Simulation summary

Q: What does r2SCAN give for NaSrBO₃ (sodium strontium orthoborate) [P2₁/c, monoclinic]?
A: The average volume per atom is 12.1 A^3/atom.

Task: estimate the r2SCAN result for DyPaO₄ [P4/mmm, tetragonal] (remark: 4f moments left out).
Answer: net spin moment 0.00 μB/atom

Q: What does r²SCAN+rVV10 give for Ag₆BiO₈(CO₃) [Cc, monoclinic]?
A: The formation energy is -0.53 eV/atom.

Q: What does r2SCAN give for LiBiO3 [R-3]?
A: The rigidity modulus is 20 GPa and the E is 56 GPa.

Task: estimate the HSE06 result for CaMgAl₂Si₂N₆ [Pc, monoclinic].
Answer: computed Eg^dir 5.34 eV

Q: What does r2SCAN give for the (102) face of Mg₁₅BeSnSi₁₅As₂₄P₈ [P1, triclinic]?
A: The surface energy σ is 0.79 J m⁻².

Task: estimate the HSE06 result for Ba₂OTe [P4/nmm, tetragonal].
Answer: net spin moment 0.00 μB/atom

Task: estimate the PBEsol, at the ground state's structure result for SrCaSiO₄ (calcium strontium orthosilicate) [Pnma, orthorhombic] (site: Sr).
Answer: estimated EC − E_5d(Ce³⁺) 0.57 eV